Computed values

At the GGA-PBEsol level, a neutral Si antisite on the P site (Si_P) (site 1 of 3) in a sheet of SiP (silicon phosphide) (P-rich limit, 36-atom supercell) shows an E_form of 2.3 eV.
At the PBE+D3 level, a neutral F interstitial defect (Fᵢ) in Al₂PSb [R3m] (28-atom supercell, elemental reference states) (remark: doubtful: it includes the strain energy of another functional's geometry) shows an E_form of -3.2 eV.
According to GGA-PBEsol, a neutral Al vacancy (V_Al) in a sheet of AlCl₃ (aluminum chloride) (Al-rich limit, 32-atom supercell) has an E_form of 8.4 eV.
At the GGA-PBEsol level, a neutral O vacancy (V_O) (site 4 of 4) in SnHf₂SiO₈ [Imm2] (24-atom supercell, elemental reference states) shows an E_form of 4.2 eV.